First-principles data

[rVV10] In2SSe2 in R3m: V/N = 25.2 Å³/atom
[hybrid DFT (HSE06)] Zr3ReAl3Si2 in P-62m: V/N = 17.2 Å³/atom
[DFT (PBEsol)] Ca₅MgTe₅S in No. 8: V/N = 28.9 Å³/atom
[HISS] Zr₂NbRh₂ in No. 71: V/N = 18.6 Å³/atom